Compound & Theory & Result \\
\hline
CuAl on a 6H-SiC(000-1) substrate & DFT (r2SCAN) & γ_int 1.97 J/m² \\
HfO2(010) (Pbca)/InTaO4(010) heterojunction & r²SCAN+rVV10 with HSE06 band edges & VBO (HfO2 relative to InTaO4) 0.48 eV; CBO (HfO2 relative to InTaO4) 1.13 eV \\
Sc2O3(110)/ZrS3(001) heterojunction & r²SCAN+rVV10 with HSE06 band edges & VBO (Sc2O3 relative to ZrS3) 0.34 eV; CBO (Sc2O3 relative to ZrS3) 4.06 eV \\
K2PtCl6(100)/Cu2CdSiSe4(110) heterojunction & r²SCAN+rVV10 with HSE06 band edges & VBO (K2PtCl6 relative to Cu2CdSiSe4) -2.22 eV; CBO (K2PtCl6 relative to Cu2CdSiSe4) -0.87 eV \\